Computed values

We ran r2SCAN on r2SCAN+rVV10 geometries on one He atom in a-SiO2 (most stable location in one simulation box, center-to-nearest-atom distance in undisturbed glass: 3.07 Å, shortest contact: He···O 3.07 Å) (remark: not checked against measurements; a learned potential made the glass) and found that its solution energy E_sol (gas-phase reference, negative = bound) is -0.01 eV.

When an O atom (bonded to 2 In and 1 Ga; 3.77 Å from the defect) at an O vacancy holding one H (charge +1; as H on metal; the missing O was bonded to 1 In, 1 Ga and 1 Zn; nearest metals Ga at 2.0 Å, In at 2.3 Å, Zn at 2.5 Å, Ga at 2.8 Å and Ga at 3.2 Å) in amorphous InGaZnO4 is calculated with r2SCAN (remark: such values missed their lab check; a learned potential made the glass; the sign means little, as η is near 1), the C_Q(¹⁷O) is -4.67 MHz and the electric field gradient asymmetry parameter is 0.92.

When the reaction Ru(tmm)(CO)3 → C7H5O3Ru* + H* (by C-H scission; Ru(tmm)(CO)3 = tricarbonyl(trimethylenemethane)ruthenium) at a full inhibitor layer of butanal (bound by butanal → C4H7O* + ½ H2; 5.9 per nm²) on Mo (110), bare (1.54 nm² surface unit cell, gas-phase pressure of 10 Pa) is calculated with transition-state theory on optB88-vdW//r2SCAN+rVV10 (remark: not checked against measurements; a higher saddle may lie on the way; an unconfirmed saddle; the inhibitors move aside, over an unknown barrier; with estimated vibrations), the Arrhenius activation energy of the surface reaction starting from the adsorbed state at 250 °C is 3.19 eV, the log10 of the rate constant from the adsorbed state in s⁻¹ at 250 °C is -20.1, the common logarithm of the rate coefficient for the reverse process (per second) at 250 °C is 4.0 and the log10 of the reaction probability at 250 °C is -33.1.

When a vacuum-separated HfO2 (100) slab containing 6 cation planes and constructed from the non-centrosymmetric orthorhombic structure (space group Pca2_1) (clean (1×2) slab, [001] polar axis) is calculated with r2SCAN on r2SCAN+rVV10 geometries (remark: not checked against measurements), the surface energy γ (mean of both faces) is 1.70 J m-2, the ΔE_tot w.r.t. the bulk P21/c phase is 509.0 meV per cation, the E(parent bulk) − E(monoclinic P21/c bulk) is 61.7 meV per cation and the absolute difference in E_vac between the top and bottom surfaces is 0.00 eV.

When an N atom (in C2H6NSi; bonded to 2 C and Si) of reacted SiH3(NMe2) (split into C2H6NSi (on Ru) and 3 × H (on Ru)) on bare (0001)-oriented ruthenium surface (surface coverage 0.99 nm⁻²) is calculated with r2SCAN on r2SCAN+rVV10 geometries (remark: other products may be lower), the ground-state q_Bader(N) is -1.58 e, the Bader charge of N with the core hole (hole charge included) is -1.35 e and the gain in QTAIM electron population of the adsorbate due to the core hole (exaggerates the charge transfer) is 0.75.